Computed values

Formula & Space group & Theory & Theoretical minimum direct band gap [eV] \\
\hline
MgCdHg$_{2}$Te$_{4}$ & I$\bar{4}$2m & r2SCAN & 0.685 \\
CO$_{2}$ & P6$_{2}$22 & GW (G0W0 from r2SCAN) & 9.820 \\